Simulation summary

Within r²SCAN+rVV10, the band of the Ge-H stretch of GeH bonded to two Ge and Si (mixed with the Ge-H stretch of GeH bonded to Ge and two Si; one mode per cell) on Si0.5Ge0.5(100), with OH on each dimer's Si and H on its Ge, on alternate sides of the row (A_cell = 1.2 nm²) (remark: one random arrangement of the alloy) is found to have an ω_harm of 2050 1/cm, an anharmonic vibrational frequency in the Morse approximation of 1969 1/cm and a harmonic wavenumber with deuterium substituted for hydrogen of 1460 1/cm. pseudomorphic Cu on Ni(100) was studied in r²SCAN+rVV10, where its ε = (a_∥ − a_0)/a_0, with a_0 from the film's own fcc (100) equals -2.7 %. Within HSE06, interstitial O near the interface of amorphous SiO2 on amorphous InGaZnO4 (1.6 Å into the amorphous SiO2 from interface 2, bonded to 2 O at charge +2, bonded to 2 Si at charge -2) (remark: one site in one model; one charge is only metastable; its depth differs with its charge; this method missed its lab check; includes rebonding) is found to have a mass-weighted atomic displacement on charge capture or emission, ΔQ (+2/+1) of 6.8 amu^½ Å. Within optB88-vdW//r²SCAN+rVV10, the reaction O-H* + AlEt3 → O-AlEt2* + C2H6 (AlEt3 = triethylaluminium) on amorphous SiO2 surface with an OH density of 4.1 nm⁻² (slab cell with a surface area of 1.45 nm²) (remark: not checked against measurements; one patch of a glass that a learned potential made; the slab has a lower form) is found to have a reaction energy before product desorption, relative to the separated reactants of -3.07 eV, a reaction energy to the fully separated products, referenced to the separated reactants of -2.77 eV and an E_des of the gaseous product of 0.30 eV.